Relaxed structures from a DFT study of an O vacancy near the interface of amorphous Al2O3 on monolayer WSe2

They can include metastable forms and reference structures, such as a clean host or a free molecule. Learned potentials proposed many of the starting structures, and made any amorphous part.

A periodic cell (Al64H8O99Se32W16, charge -2), relaxed in r2SCAN+rVV10:
219
Lattice="13.1978 0 0 0 11.4296 0 0 0 19.3007" pbc="T T T"
Se 5.621 3.659 1.361
Se 2.294 9.366 1.531
Se 5.6 9.413 1.526
Se 0.644 0.785 1.619
Se 7.267 0.849 1.597
Se 10.56 0.823 1.624
Se 3.931 0.856 1.591
Se 2.309 3.634 1.604
Se 0.637 6.516 1.601
Se 3.972 6.493 1.562
Se 7.23 6.504 1.592
Se 10.542 6.545 1.645
Se 8.91 9.4 1.569
Se 12.188 9.389 1.603
Se 8.878 3.659 1.652
Se 12.177 3.716 1.652
W 4.135 2.837 3.239
W 5.588 5.383 3.228
W 2.31 5.564 3.234
W 0.669 8.433 3.245
W 3.965 8.453 3.195
W 7.229 8.473 3.214
W 2.275 11.236 3.239
W 5.596 11.293 3.222
W 0.617 2.695 3.277
W 10.574 2.707 3.308
W 7.087 2.801 3.26
W 8.889 5.582 3.278
W 12.195 5.593 3.308
W 10.536 8.447 3.277
W 8.921 11.281 3.268
W 12.199 11.283 3.288
Se 0.68 0.795 4.917
Se 3.943 0.85 4.869
Se 7.227 0.835 4.897
Se 2.338 3.65 4.894
Se 8.851 3.657 4.927
Se 0.692 6.527 4.918
Se 3.981 6.516 4.862
Se 7.189 6.534 4.874
Se 2.341 9.344 4.902
Se 5.574 9.397 4.877
Se 8.856 9.37 4.911
Se 12.212 9.372 4.936
Se 10.542 0.799 4.966
Se 12.213 3.682 4.98
Se 10.524 6.548 4.951
Se 5.598 3.677 5.12
H 1.415 7.509 7.015
H 1.768 10.995 7.024
H 9.552 6.196 7.354
H 7.475 8.598 7.615
O 12.386 0.614 7.678
O 6.982 9.417 7.79
O 9.72 10.296 7.753
O 1.51 10.538 7.834
Al 10.645 0.439 7.919
O 1.413 2.297 7.933
O 9.468 5.447 7.95
O 1.336 7.609 7.982
O 4.235 7.526 8.115
O 9.129 1.159 8.234
O 6.882 6.149 8.166
O 7.084 3.418 8.338
O 6.655 0.523 8.368
O 4.293 1.955 8.412
O 11.651 3.238 8.371
O 12.052 6.009 8.377
O 12.152 8.991 8.36
Al 8.056 10.927 8.362
Al 12.984 2.197 8.451
O 4.393 4.762 8.54
Al 5.341 8.954 8.467
O 4.254 10.327 8.621
Al 13.024 10.586 8.586
Al 5.381 3.324 8.662
Al 12.879 7.409 8.721
Al 10.921 4.75 8.835
Al 7.955 4.979 8.819
Al 5.37 6.326 8.889
Al 5.074 0.444 8.994
Al 2.739 7.338 9.029
Al 2.621 2.035 9.077
Al 8.257 2.344 9.11
Al 10.583 9.491 9.051
Al 2.474 10.299 9.364
O 9.319 3.715 9.552
O 11.378 11.056 9.634
O 5.942 8.052 9.824
O 2.33 5.863 9.882
O 9.781 8.242 9.891
O 2.716 0.499 10.021
O 0.744 10.113 10.035
O 8.37 10.503 10.108
O 13.168 1.748 10.231
Al 3.625 4.619 10.205
O 2.89 8.681 10.206
O 2.488 3.197 10.447
O 5.293 3.405 10.523
O 0.13 7.443 10.475
O 5.109 0.643 10.741
O 7.748 1.768 10.671
O 7.61 5.043 10.678
O 10.64 5.516 10.668
O 4.936 5.941 10.658
Al 11.951 0.724 11.12
Al 1.012 5.988 11.121
Al 8.524 8.976 11.115
Al 9.233 4.437 11.249
O 0.065 4.464 11.266
Al 10.691 7.267 11.283
Al 13.186 9.223 11.376
Al 8.559 0.297 11.451
Al 0.91 2.799 11.503
Al 5.749 7.664 11.493
Al 6.148 1.832 11.557
Al 6.038 4.757 11.59
Al 3.526 0.62 11.663
O 10.244 0.931 11.662
O 11.467 8.862 11.724
O 9.076 7.469 11.98
Al 2.993 8.678 11.994
O 6.896 8.936 12.028
O 10.445 3.48 12.171
Al 11.728 4.732 12.178
O 12.634 10.846 12.24
O 3.611 10.364 12.399
O 1.876 1.012 12.547
O 2.003 6.227 12.502
O 9.075 10.097 12.492
O 7.064 0.438 12.573
O 12.559 1.857 12.648
O 4.38 7.803 12.632
O 1.315 8.881 12.551
O 6.609 3.306 12.66
O 6.441 6.366 12.653
O 11.671 6.484 12.659
O 4.314 1.899 12.801
O 4.507 4.778 13.035
O 1.802 3.467 13.069
O 8.753 5.121 13.143
Al 10.835 10.011 13.075
Al 10.604 1.927 13.223
Al 8.103 6.756 13.169
Al 0.319 0.513 13.474
Al 7.371 9.673 13.606
Al 2.636 5.127 13.717
O 8.738 2.212 13.78
O 12.233 4.303 13.835
Al 5.001 6.487 13.812
Al 2.748 1.971 13.896
Al 5.212 3.228 13.927
Al 7.981 3.789 13.945
O 10.818 0.087 14.058
Al 3.958 10.383 14.131
Al 7.519 1.014 14.161
Al 11.813 7.08 14.29
Al 1.19 8.978 14.292
Al 0.493 3.559 14.382
O 7.896 8.05 14.357
O 10.976 8.699 14.382
O 5.589 9.975 14.621
O 0.496 10.554 14.703
O 3.563 6.221 14.83
O 2.89 9.113 14.844
O 7.939 10.88 14.801
O 3.343 0.465 14.86
O 6.145 1.825 14.937
O 0.959 1.87 14.856
O 6.555 4.333 14.873
O 0.22 7.649 14.94
O 10.999 2.334 14.977
O 3.688 3.19 14.972
O 1.431 4.908 15.048
Al 11.227 4.072 15.333
O 11.099 5.959 15.472
O 5.836 6.991 15.455
Al 10.659 0.668 15.742
O 9.393 4.182 15.882
Al 7.56 7.662 16.096
Al 10.572 8.958 16.129
O 12.821 3.62 16.244
Al 4.393 6.442 16.348
O 8.971 1.216 16.392
Al 5.775 10.177 16.405
O 12.269 0.542 16.537
O 9.415 7.722 16.53
O 9.942 10.493 16.548
Al 0.207 10.584 16.538
Al 3.227 0.55 16.637
Al 6.623 4.708 16.586
Al 8.248 10.937 16.557
Al 6.037 1.811 16.725
Al 0.328 1.872 16.674
Al 0.929 4.8 16.727
Al 9.645 5.946 16.655
Al 3.04 8.98 16.67
Al 3.686 3.407 16.75
Al 0.207 7.806 16.771
O 7.192 9.248 16.827
O 7.768 5.999 16.86
O 12.165 9.069 16.883
Al 8.981 2.831 17.014
O 4.847 4.811 16.99
O 1.352 9.179 16.989
O 4.079 10.407 16.959
O 6.59 0.192 17.076
O 1.522 0.485 17.067
O 7.183 3.121 17.253
O 2.049 3.553 17.317
O 3.749 7.621 17.362
O 0.441 6.271 17.457
O 10.453 5.434 18.119
O 10.292 2.839 18.164
O 12.844 2.166 18.398
H 11.847 2.356 18.361
H 10.458 3.789 18.391
H 11.28 5.862 18.359
H 0.043 2.812 19.002

A periodic cell (Al64H8O99Se32W16, charge -1, net moment 1 μB), relaxed in r2SCAN+rVV10:
219
Lattice="13.1978 0 0 0 11.4296 0 0 0 19.3007" pbc="T T T"
Se 4.006 0.889 1.548
Se 0.718 6.6 1.543
Se 4.006 6.568 1.542
Se 7.321 6.577 1.541
Se 5.654 9.454 1.53
Se 0.71 0.868 1.614
Se 7.317 0.886 1.566
Se 10.617 0.867 1.574
Se 2.335 3.731 1.575
Se 5.654 3.725 1.566
Se 8.947 3.743 1.615
Se 10.606 6.611 1.625
Se 2.337 9.452 1.552
Se 8.964 9.459 1.569
Se 12.248 9.462 1.588
Se 12.209 3.788 1.677
W 3.995 2.782 3.235
W 2.35 5.643 3.23
W 5.672 5.642 3.221
W 0.704 8.471 3.236
W 4.006 8.485 3.188
W 7.289 8.479 3.201
W 2.385 11.361 3.232
W 5.648 11.357 3.212
W 8.971 11.369 3.246
W 10.554 2.722 3.283
W 0.711 2.787 3.268
W 7.293 2.782 3.252
W 8.932 5.649 3.263
W 12.307 5.731 3.285
W 10.602 8.51 3.26
W 12.247 11.356 3.27
Se 0.73 0.875 4.906
Se 4.024 0.881 4.905
Se 7.287 0.866 4.903
Se 2.36 3.744 4.917
Se 5.64 3.741 4.907
Se 8.926 3.74 4.934
Se 12.233 3.758 4.916
Se 0.762 6.611 4.948
Se 4.015 6.593 4.873
Se 7.288 6.611 4.908
Se 10.589 6.613 4.936
Se 2.38 9.429 4.868
Se 5.634 9.44 4.854
Se 8.915 9.437 4.879
Se 12.265 9.45 4.922
Se 10.593 0.847 4.967
H 1.401 7.472 7.031
H 1.75 11.03 7.051
H 9.553 6.213 7.386
O 12.375 0.594 7.682
H 7.464 8.537 7.684
O 6.974 9.371 7.793
O 9.712 10.281 7.76
O 1.499 10.522 7.831
O 1.408 2.273 7.926
O 9.461 5.434 7.943
Al 10.64 0.421 7.983
O 1.328 7.604 7.997
O 6.867 6.126 8.147
O 4.226 7.503 8.121
O 9.111 1.142 8.233
O 6.631 0.477 8.336
O 7.069 3.395 8.326
O 4.286 1.934 8.409
O 11.642 3.22 8.363
O 12.045 5.992 8.367
O 12.139 8.971 8.358
Al 8.043 10.898 8.365
Al 12.977 2.179 8.451
O 4.389 4.734 8.541
Al 5.331 8.931 8.485
O 4.239 10.301 8.619
Al 13.015 10.564 8.586
Al 5.374 3.297 8.697
Al 12.87 7.391 8.73
Al 10.915 4.735 8.835
Al 7.945 4.963 8.814
Al 5.363 6.303 8.896
Al 5.061 0.416 8.993
Al 2.731 7.32 9.041
Al 2.611 2.014 9.08
Al 8.252 2.333 9.111
Al 10.571 9.462 9.053
Al 2.459 10.276 9.369
O 9.307 3.704 9.546
O 11.36 11.039 9.637
O 5.939 8.018 9.83
O 2.314 5.843 9.883
O 9.762 8.216 9.889
O 2.704 0.478 10.021
O 0.73 10.087 10.034
O 8.352 10.481 10.109
O 13.157 1.73 10.23
Al 3.607 4.602 10.207
O 2.882 8.662 10.215
O 2.476 3.178 10.446
O 5.282 3.379 10.535
O 0.113 7.422 10.483
O 5.097 0.62 10.739
O 7.73 1.745 10.66
O 7.593 5.025 10.67
O 10.63 5.499 10.665
O 4.92 5.916 10.66
Al 11.941 0.71 11.13
Al 0.998 5.97 11.127
Al 8.508 8.955 11.118
Al 9.22 4.425 11.249
O 0.053 4.445 11.27
Al 10.677 7.248 11.287
Al 13.171 9.204 11.382
Al 8.544 0.277 11.451
Al 0.899 2.78 11.505
Al 5.736 7.644 11.503
Al 6.136 1.809 11.56
Al 6.026 4.739 11.595
Al 3.514 0.597 11.665
O 10.23 0.913 11.661
O 11.449 8.846 11.721
O 9.062 7.45 11.983
Al 2.978 8.653 12.004
O 6.879 8.918 12.032
O 10.431 3.462 12.168
Al 11.715 4.713 12.18
O 12.623 10.827 12.242
O 3.595 10.344 12.405
O 1.861 0.995 12.548
O 1.994 6.212 12.504
O 9.057 10.078 12.494
O 7.05 0.423 12.57
O 12.543 1.837 12.65
O 4.368 7.781 12.642
O 1.299 8.861 12.557
O 6.598 3.287 12.661
O 6.429 6.345 12.657
O 11.654 6.465 12.663
O 4.301 1.878 12.802
O 4.494 4.758 13.039
O 1.789 3.449 13.072
O 8.739 5.102 13.138
Al 10.817 9.991 13.076
Al 10.587 1.909 13.223
Al 8.091 6.737 13.173
Al 0.304 0.494 13.477
Al 7.358 9.65 13.61
Al 2.622 5.11 13.72
O 8.727 2.192 13.781
O 12.216 4.283 13.838
Al 4.99 6.463 13.819
Al 2.734 1.953 13.894
Al 5.198 3.208 13.923
Al 7.969 3.77 13.942
O 10.8 0.069 14.058
Al 3.94 10.364 14.135
Al 7.507 0.994 14.158
Al 11.797 7.06 14.295
Al 1.171 8.96 14.296
Al 0.479 3.542 14.383
O 7.88 8.028 14.363
O 10.96 8.68 14.384
O 5.568 9.953 14.632
O 0.48 10.537 14.711
O 3.551 6.199 14.84
O 7.918 10.86 14.803
O 3.325 0.449 14.864
O 6.13 1.805 14.932
O 0.938 1.852 14.86
O 6.542 4.313 14.873
O 0.204 7.631 14.949
O 2.87 9.096 14.854
O 10.983 2.314 14.984
O 3.672 3.173 14.972
O 1.415 4.891 15.051
Al 11.209 4.053 15.332
O 11.084 5.938 15.48
O 5.828 6.961 15.467
Al 10.635 0.646 15.741
O 9.371 4.165 15.881
Al 7.546 7.642 16.104
Al 10.553 8.941 16.129
O 12.805 3.603 16.252
O 8.946 1.197 16.394
Al 4.379 6.427 16.357
Al 5.753 10.157 16.412
O 12.242 0.516 16.543
O 9.398 7.703 16.534
Al 0.184 10.562 16.543
Al 3.203 0.536 16.636
Al 6.609 4.696 16.58
O 9.919 10.474 16.551
Al 8.225 10.915 16.557
Al 0.286 1.849 16.671
Al 6.021 1.788 16.712
Al 3.663 3.409 16.741
Al 0.909 4.79 16.728
Al 9.632 5.928 16.663
Al 3.02 8.965 16.676
Al 0.184 7.791 16.778
O 7.171 9.229 16.836
O 7.755 5.979 16.882
O 12.145 9.055 16.888
Al 8.953 2.814 17.007
O 4.836 4.794 17.005
O 1.332 9.162 17.006
O 4.055 10.396 16.972
O 6.569 0.172 17.084
O 1.5 0.481 17.078
O 7.151 3.103 17.262
O 2.047 3.577 17.344
O 3.737 7.608 17.372
O 0.398 6.252 17.466
O 10.45 5.43 18.132
O 10.249 2.835 18.175
H 11.79 2.335 18.35
H 11.33 5.796 18.278
O 12.791 2.151 18.402
H 10.427 3.79 18.379
H 13.163 2.827 18.988

A periodic cell (Al64H8O99Se32W16), relaxed in r2SCAN+rVV10:
219
Lattice="13.1978 0 0 0 11.4296 0 0 0 19.3007" pbc="T T T"
Se 4.015 6.621 1.533
Se 7.328 6.629 1.548
Se 2.357 9.504 1.544
Se 5.665 9.506 1.524
Se 0.731 0.917 1.609
Se 4.011 0.933 1.555
Se 7.326 0.943 1.557
Se 10.624 0.942 1.599
Se 2.356 3.779 1.569
Se 5.668 3.778 1.564
Se 8.965 3.8 1.6
Se 12.249 3.824 1.644
Se 0.702 6.644 1.585
Se 10.617 6.667 1.61
Se 8.977 9.509 1.554
Se 12.261 9.517 1.576
W 4.013 2.833 3.234
W 7.314 2.836 3.245
W 2.377 5.685 3.226
W 5.668 5.69 3.218
W 4.018 8.534 3.186
W 7.308 8.545 3.196
W 0.719 8.559 3.231
W 2.385 11.398 3.237
W 5.667 11.409 3.209
W 8.958 11.407 3.234
W 0.726 2.838 3.266
W 10.603 2.842 3.275
W 8.962 5.702 3.256
W 12.257 5.715 3.283
W 10.615 8.566 3.252
W 12.272 11.407 3.262
Se 0.739 0.925 4.91
Se 4.032 0.925 4.899
Se 7.303 0.923 4.899
Se 10.599 0.921 4.92
Se 2.379 3.793 4.918
Se 5.659 3.793 4.902
Se 8.945 3.794 4.932
Se 12.267 3.793 4.943
Se 4.025 6.644 4.876
Se 0.74 6.652 4.898
Se 7.298 6.663 4.892
Se 10.601 6.672 4.935
Se 2.398 9.477 4.875
Se 5.65 9.493 4.853
Se 8.93 9.493 4.877
Se 12.274 9.506 4.918
H 1.408 7.564 7.035
H 1.724 11.152 7.129
H 9.546 6.234 7.439
O 12.347 0.576 7.687
H 7.449 8.472 7.747
O 6.97 9.319 7.794
O 9.708 10.267 7.768
O 1.487 10.522 7.822
O 1.401 2.211 7.919
O 9.453 5.421 7.943
O 1.325 7.612 8.001
Al 10.628 0.402 8.066
O 6.861 6.107 8.132
O 4.221 7.479 8.118
O 9.095 1.125 8.241
O 6.608 0.424 8.3
O 7.061 3.37 8.324
O 12.035 5.98 8.342
O 12.128 8.952 8.344
O 4.279 1.905 8.405
O 11.644 3.211 8.355
Al 8.027 10.862 8.368
Al 12.97 2.157 8.461
O 4.388 4.708 8.532
Al 5.322 8.906 8.498
O 4.221 10.27 8.613
Al 13.006 10.543 8.586
Al 5.367 3.267 8.708
Al 12.862 7.373 8.728
Al 10.912 4.723 8.838
Al 7.933 4.944 8.813
Al 5.36 6.278 8.896
Al 5.052 0.383 8.988
Al 2.729 7.301 9.044
Al 2.607 1.981 9.083
Al 8.245 2.32 9.126
Al 10.563 9.43 9.055
Al 2.448 10.248 9.374
O 9.302 3.69 9.543
O 11.352 11.011 9.652
O 5.934 7.985 9.835
O 2.294 5.815 9.855
O 9.755 8.189 9.895
O 2.695 0.449 10.026
O 0.72 10.052 10.026
O 8.339 10.453 10.107
O 13.146 1.717 10.24
Al 3.592 4.583 10.193
O 2.877 8.634 10.224
O 2.461 3.161 10.428
O 5.262 3.352 10.536
O 0.098 7.397 10.479
O 5.091 0.578 10.733
O 7.707 1.713 10.66
O 7.575 5.001 10.663
O 10.629 5.487 10.663
O 4.9 5.89 10.657
Al 0.994 5.95 11.116
Al 8.502 8.935 11.131
Al 11.943 0.694 11.151
Al 9.21 4.415 11.246
O 0.044 4.431 11.274
Al 10.674 7.229 11.296
Al 8.535 0.25 11.449
Al 13.171 9.181 11.385
Al 0.907 2.773 11.5
Al 5.729 7.617 11.511
Al 6.108 1.772 11.574
Al 6.002 4.71 11.598
Al 3.512 0.553 11.674
O 10.225 0.892 11.659
O 11.449 8.824 11.726
O 9.062 7.432 11.998
Al 2.969 8.605 12.02
O 6.874 8.89 12.039
O 10.427 3.442 12.146
Al 11.704 4.699 12.182
O 12.633 10.807 12.238
O 3.588 10.303 12.415
O 1.867 0.975 12.55
O 2.016 6.198 12.474
O 9.062 10.066 12.486
O 7.044 0.383 12.572
O 1.288 8.831 12.562
O 12.531 1.814 12.674
O 6.587 3.259 12.657
O 6.423 6.314 12.658
O 11.64 6.448 12.683
O 4.372 7.751 12.656
O 4.322 1.839 12.798
O 4.498 4.729 13.041
O 1.785 3.434 13.056
O 8.733 5.069 13.12
Al 10.814 9.976 13.06
Al 10.574 1.908 13.213
Al 8.082 6.705 13.173
Al 0.321 0.475 13.478
Al 7.309 9.613 13.629
O 8.732 2.171 13.745
Al 2.615 5.085 13.704
O 12.176 4.224 13.836
Al 4.982 6.421 13.826
Al 2.743 1.918 13.911
Al 5.196 3.174 13.946
Al 7.938 3.735 13.899
O 10.835 0.053 14.044
Al 7.539 0.957 14.142
Al 3.932 10.333 14.149
Al 11.771 7.085 14.304
Al 1.163 8.949 14.3
Al 0.469 3.519 14.36
O 7.851 7.986 14.372
O 10.936 8.708 14.4
O 5.565 9.896 14.645
O 0.49 10.533 14.715
O 3.525 6.185 14.821
O 7.927 10.818 14.805
O 3.342 0.416 14.872
O 0.966 1.849 14.86
O 6.176 1.779 14.933
O 6.553 4.278 14.88
O 2.858 9.061 14.858
O 10.892 2.287 15.036
O 3.666 3.151 14.961
O 1.379 4.893 15.017
O 0.175 7.642 14.959
Al 11.201 4.051 15.345
O 11.097 5.957 15.492
O 5.819 6.851 15.518
Al 10.796 0.622 15.704
O 9.408 4.202 15.893
Al 7.553 7.618 16.113
Al 10.544 9.021 16.144
O 12.767 3.6 16.243
O 8.488 1.308 16.431
Al 4.312 6.36 16.363
Al 5.713 10.094 16.437
O 12.332 0.561 16.561
Al 6.556 4.767 16.567
O 9.416 7.756 16.561
Al 0.259 10.596 16.558
O 9.917 10.622 16.555
Al 8.168 10.879 16.565
Al 3.281 0.559 16.673
Al 6.557 1.733 16.661
Al 0.452 1.908 16.716
Al 0.866 4.788 16.687
Al 9.661 5.962 16.679
Al 2.999 8.933 16.68
Al 3.636 3.254 16.762
Al 0.145 7.8 16.784
O 7.169 9.194 16.837
O 7.787 5.99 16.891
O 12.128 9.097 16.905
Al 8.962 2.897 17.014
O 4.765 4.731 17.003
O 1.318 9.14 17.026
O 4.038 10.343 16.984
O 1.554 0.446 17.092
O 6.5 0.071 17.166
O 1.926 3.447 17.249
O 7.181 3.259 17.351
O 3.699 7.562 17.374
O 0.382 6.247 17.462
O 10.484 5.423 18.144
O 10.27 2.774 18.154
H 11.389 5.749 18.232
H 11.861 2.292 18.332
O 12.857 2.165 18.424
H 10.48 3.723 18.357
H 13.181 2.904 18.958

A periodic cell (Al64H8O99Se32W16, charge +1, net moment 1 μB), relaxed in r2SCAN+rVV10:
219
Lattice="13.1978 0 0 0 11.4296 0 0 0 19.3007" pbc="T T T"
Se 3.861 6.575 1.544
Se 5.512 9.463 1.54
Se 0.577 0.872 1.611
Se 3.862 0.887 1.567
Se 7.174 0.899 1.575
Se 10.47 0.901 1.602
Se 2.205 3.736 1.584
Se 5.513 3.734 1.581
Se 8.811 3.754 1.605
Se 12.101 3.774 1.643
Se 0.546 6.594 1.579
Se 7.174 6.589 1.563
Se 10.456 6.625 1.62
Se 2.206 9.455 1.564
Se 8.822 9.464 1.567
Se 12.11 9.469 1.575
W 2.213 5.65 3.238
W 5.516 5.65 3.235
W 0.554 8.496 3.239
W 3.872 8.48 3.203
W 7.151 8.506 3.215
W 2.234 11.362 3.249
W 5.517 11.365 3.23
W 8.81 11.36 3.249
W 0.574 2.791 3.274
W 3.858 2.783 3.251
W 7.162 2.797 3.261
W 10.455 2.804 3.281
W 8.806 5.649 3.27
W 12.107 5.67 3.285
W 10.472 8.532 3.262
W 12.117 11.359 3.264
Se 0.583 0.879 4.918
Se 3.878 0.88 4.921
Se 7.157 0.882 4.917
Se 10.458 0.881 4.926
Se 5.505 3.75 4.919
Se 2.222 3.752 4.931
Se 0.573 6.599 4.923
Se 3.865 6.596 4.897
Se 7.148 6.619 4.911
Se 10.452 6.628 4.939
Se 2.238 9.427 4.877
Se 5.498 9.449 4.879
Se 8.784 9.449 4.896
Se 12.125 9.463 4.932
Se 8.798 3.748 4.95
Se 12.116 3.753 4.953
H 1.458 8.267 7.228
H 1.735 11.222 7.199
H 9.583 6.282 7.496
O 12.361 0.587 7.681
H 7.471 8.458 7.782
O 7 9.311 7.788
O 9.738 10.268 7.761
O 1.506 10.514 7.818
O 1.435 2.171 7.892
O 9.491 5.436 7.942
O 1.37 7.663 7.978
Al 10.65 0.401 8.082
O 6.9 6.121 8.132
O 4.261 7.496 8.105
O 9.118 1.133 8.223
O 6.628 0.407 8.278
O 11.697 3.244 8.333
O 7.102 3.382 8.316
O 12.069 6.01 8.321
O 12.172 8.974 8.335
O 4.315 1.921 8.392
Al 8.054 10.861 8.372
Al 13.002 2.167 8.452
O 4.425 4.721 8.521
Al 5.352 8.924 8.503
O 4.241 10.283 8.607
Al 13.024 10.572 8.617
Al 5.407 3.282 8.709
Al 12.906 7.394 8.72
Al 10.958 4.747 8.839
Al 7.973 4.957 8.818
Al 5.397 6.295 8.898
Al 5.078 0.395 8.981
Al 2.767 7.323 9.028
Al 10.597 9.429 9.049
Al 2.642 1.998 9.072
Al 8.293 2.338 9.12
Al 2.476 10.262 9.392
O 9.35 3.699 9.541
O 11.379 11.017 9.652
O 2.307 5.837 9.821
O 5.963 7.996 9.836
O 9.787 8.186 9.879
O 2.727 0.468 10.016
O 0.751 10.07 10.043
O 8.384 10.462 10.107
O 13.178 1.713 10.219
Al 3.611 4.607 10.175
O 2.917 8.647 10.22
O 2.487 3.179 10.412
O 5.307 3.36 10.53
O 0.123 7.405 10.475
O 7.745 1.718 10.64
O 5.123 0.597 10.725
O 7.617 5.008 10.661
O 10.674 5.493 10.654
O 4.922 5.897 10.65
Al 1.025 5.959 11.109
Al 8.547 8.942 11.129
Al 11.972 0.711 11.157
Al 9.257 4.429 11.248
O 0.086 4.433 11.267
Al 10.718 7.236 11.29
Al 13.196 9.189 11.395
Al 8.571 0.264 11.452
Al 0.93 2.767 11.507
Al 5.773 7.65 11.517
Al 6.153 1.791 11.552
Al 6.037 4.729 11.589
Al 3.544 0.574 11.663
O 10.255 0.913 11.659
O 11.471 8.842 11.712
O 9.102 7.437 11.986
Al 3.003 8.613 12.014
O 6.919 8.914 12.036
O 10.464 3.457 12.166
Al 11.753 4.701 12.185
O 12.652 10.815 12.251
O 3.616 10.322 12.4
O 1.892 0.992 12.537
O 2.065 6.205 12.459
O 9.092 10.074 12.495
O 7.078 0.417 12.565
O 12.58 1.83 12.641
O 6.625 3.272 12.647
O 6.467 6.336 12.646
O 1.323 8.838 12.56
O 11.694 6.455 12.665
O 4.41 7.772 12.655
O 4.339 1.863 12.79
O 4.539 4.748 13.043
O 1.832 3.444 13.064
O 8.774 5.088 13.129
Al 10.85 9.985 13.081
Al 10.613 1.906 13.233
Al 8.128 6.727 13.176
Al 0.341 0.486 13.479
Al 7.394 9.639 13.621
Al 2.671 5.112 13.705
O 8.759 2.186 13.797
O 12.255 4.271 13.84
Al 5.04 6.452 13.826
Al 2.773 1.944 13.884
Al 5.229 3.195 13.923
Al 7.971 3.75 13.886
O 10.832 0.068 14.057
Al 3.978 10.349 14.127
Al 7.531 0.986 14.15
Al 11.842 7.053 14.297
Al 1.208 8.956 14.299
Al 0.527 3.543 14.376
O 7.923 8.019 14.368
O 11.008 8.675 14.384
O 5.608 9.945 14.629
O 0.518 10.532 14.716
O 3.597 6.191 14.842
O 7.955 10.863 14.808
O 3.358 0.437 14.852
O 0.967 1.845 14.851
O 6.162 1.799 14.93
O 6.592 4.303 14.866
O 2.907 9.085 14.854
O 11.028 2.307 14.995
O 3.707 3.159 14.972
O 1.456 4.899 15.035
O 0.25 7.624 14.955
Al 11.258 4.052 15.34
O 11.149 5.94 15.498
O 5.882 6.941 15.475
Al 10.668 0.634 15.743
O 9.469 4.172 15.955
Al 7.598 7.633 16.113
Al 10.598 8.931 16.128
O 12.865 3.601 16.258
O 9.007 1.193 16.439
Al 4.427 6.42 16.36
Al 5.794 10.155 16.407
O 9.446 7.697 16.547
Al 0.221 10.549 16.544
O 9.957 10.461 16.549
Al 3.235 0.53 16.621
O 12.269 0.497 16.559
Al 0.296 1.828 16.64
Al 6.668 4.697 16.571
Al 8.268 10.912 16.56
Al 6.07 1.788 16.709
Al 3.714 3.418 16.739
Al 0.969 4.805 16.717
Al 9.7 5.925 16.691
Al 3.063 8.955 16.67
Al 0.225 7.784 16.777
O 7.21 9.223 16.843
O 7.813 5.972 16.908
O 12.187 9.048 16.899
Al 9.01 2.815 17.035
O 4.897 4.79 17.009
O 1.377 9.155 17.02
O 4.094 10.392 16.973
O 6.611 0.17 17.092
O 1.532 0.488 17.078
O 7.201 3.101 17.269
O 2.125 3.647 17.383
O 3.782 7.601 17.38
O 0.429 6.249 17.487
O 10.558 5.481 18.176
H 11.481 5.773 18.184
O 10.272 2.867 18.259
O 12.832 2.177 18.4
H 11.832 2.381 18.352
H 10.464 3.832 18.405
H 0.048 2.924 18.854
